We ran HSE06+D3(BJ) on a tantalum-on-hafnium substitution in HfZrTiTe₆ (space group P3m1, No. 156) (substitution level 1/4) and found that its energy of substitution is 1.83 eV.
We ran DFT-PBEsol on Sb substituting for Sn in La4SnSe3 (space group I4/mmm) (1 in 4) and found that its energy of substitution is -0.81 eV.
When a bismuth-on-silver substitution in tetragonal silver indium selenide (substitution level 1/8) is calculated with DFT-HSE06 (remark: doubtful: it includes the strain energy of another functional's geometry), the energy of substitution is 2.74 eV.
We ran DFT-r2SCAN on a lutetium-on-vanadium substitution in palmierite-type barium orthovanadate (substitution level 1/4) and found that its energy of substitution is 4.91 eV.
We ran PET-OMat-S (machine-learned potential) on Fe substituting for Mn in MnAgIn2Te4 (space group I-42m) (1 in 4) and found that its energy of substitution is 0.54 eV.
We ran DFT-HSE06 on a nitrogen-on-oxygen substitution in CrSnO₂ (space group R3̄m, No. 166) (substitution level 1/14) (remark: doubtful) and found that its energy of substitution is 3.38 eV.
We ran DFT-r2SCAN on Co substituting for Cr in CrGaAl2 (space group I4/mmm) (1 in 8) and found that its energy of substitution is 0.38 eV.
We ran r2SCAN+D3(BJ)-ATM on a bromine-on-oxygen substitution (site 3 of 3) in Ba₃La₄O₉ (space group R3, No. 146) (substitution level 1/18) (remark: doubtful: it includes the strain energy of another functional's geometry) and found that its energy of substitution is 2.80 eV.
When a zirconium-on-calcium substitution in Ca₂PdCuP₂ (space group P6̄m2, No. 187) (substitution level 1/18) is calculated with DFT (LDA) (remark: doubtful: it includes the strain energy of another functional's geometry), the energy of substitution is -0.06 eV.
We ran DFT-PBEsol on a lithium-on-copper substitution (6-fold site) in CuFeSb (space group R3̄m, No. 166) (substitution level 1/8) and found that its energy of substitution is -0.33 eV.
We ran DFT-PBEsol on a selenium-on-iodine substitution (5-fold site) in cesium calcium iodide (CsCaI₃) (space group Cmcm, No. 63) (substitution level 1/18) and found that its energy of substitution is 2.20 eV.
We ran DFT-HSE06 on Zr substituting for Te (site 1 of 3) in alpha-As2Te3 (space group C2/m) (1 in 18) (remark: doubtful: it includes the strain energy of another functional's geometry) and found that its energy of substitution is -0.02 eV.
When a cesium-on-barium substitution (10-fold site) in Ba₄Al₅ (space group P6₃/mmc, No. 194) (substitution level 1/16) is calculated with MACE-MPA-0 (machine-learned potential), the energy of substitution is 0.83 eV.
When Zr substituting for Sr (site 1 of 2) in Sr2IrZn (space group R3m) (1 in 14) is calculated with r2SCAN+SOC (remark: doubtful: it includes the strain energy of another functional's geometry), the energy of substitution is 0.35 eV.
When Bi substituting for Sn (site 2 of 2) in Zr2Sn3S10 (space group P-3m1) (1 in 9) is calculated with DFT (LDA) (remark: doubtful: it includes the strain energy of another functional's geometry), the energy of substitution is 1.38 eV.
We ran rVV10 on a bismuth-on-tantalum substitution in tantalum disulfide (TaS₂) (space group R3̄m, No. 166) (substitution level 1/8) and found that its energy of substitution is 3.56 eV.
We ran MACE-MPA-0 (machine-learned potential) on a gold-on-lead substitution in Cs₂PbCrCl₆ (space group I4/m, No. 87) (substitution level 1/4) and found that its energy of substitution is 1.78 eV.
We ran DFT-r2SCAN on a palladium-on-lithium substitution in antifluorite lithium oxide (substitution level 1/32) (remark: doubtful: the run may have ended in a false, metastable or unconverged electronic or spin state) and found that its energy of substitution is 5.52 eV.
When a boron-on-germanium substitution in spinel magnesium orthogermanate (substitution level 1/8) is calculated with DFT-PBEsol, the energy of substitution is 2.30 eV.
We ran DFT-r2SCAN on Sc substituting for Ta in TaRuNiCu (space group Pmmm) (1 in 8) and found that its energy of substitution is -0.62 eV.
When Ga substituting for Cd (next to 1 S, 2 Se and 1 Te) in Cd5SSeTe3 (space group P1) (1 in 15) is calculated with r2SCAN+SOC (remark: doubtful: it includes the strain energy of another functional's geometry), the energy of substitution is 1.20 eV.
When Sb substituting for Bi in Ca2BiO4 (space group I41/amd) (1 in 4) is calculated with DFT-PBEsol, the energy of substitution is -1.82 eV.
When an arsenic-on-tellurium substitution (next to 2 Hg and 2 Zn) in Hg₂Zn₂SeTe₃ (space group P4̄m2, No. 115) (substitution level 1/12) is calculated with vdW-DF3-opt1 (remark: doubtful: it includes the strain energy of another functional's geometry), the energy of substitution is 0.71 eV.
When Ga substituting for Zn in CdHg2ZnS4 (space group I-42m) (1 in 4) is calculated with DFT (LDA) (remark: doubtful: it includes the strain energy of another functional's geometry), the energy of substitution is 0.67 eV.